Compound; Symmetry; System; Theory; Remark; DOS within ~0.4 eV of E_F [states/eV per atom]
trigonal WNbS₂Se₂; P3m1, #156; Se-site P (next to 3 Nb), 1 out of 8; LDA; -; 0.414
tetragonal tin ditelluride (SnTe₂); I4₁/amd, #141; neutral antisite Sn on the Te sublattice, 24 atoms per supercell; PBEsol; -; 0.516
Nb₃S₃TeSe₂; -; isolated sheet; PBEsol; doubtful: the average over energy may be far from the value at the Fermi level itself, and can even change the other way; 0.714
vacancy-ordered double perovskite WRb₂Cl₆; -; -; PBEsol; doubtful; 0.752